SG4 run on monoclinic Zn2CdSeTe2 [Cm], arsenic on the tellurium site (next to 2 Cd and 2 Zn), on 1 of 12 sublattice sites (remark: doubtful: it includes the strain energy of another functional's geometry) finished: substitution energy = 1.16 eV
SevenNet-l3i5+D3(BJ) (machine-learned potential) run on rhombohedral Al4ZnMgO8 [R3m], fluorine on the oxygen site (next to 2 Al, 1 Mg and 1 Zn), on 1 of 16 sublattice sites finished: substitution energy = 1.75 eV
WC run on rhombohedral Ga7P4As2Sb [R3m], indium on the gallium site (site 3 of 7), on 1 of 21 sublattice sites (remark: doubtful: it includes the strain energy of another functional's geometry) finished: substitution energy = 0.35 eV
r²SCAN run on rhombohedral WNb2Hf2C5 [R3m], nitrogen on the carbon site (next to 3 Hf and 3 W), on 1 of 20 sublattice sites finished: substitution energy = -1.27 eV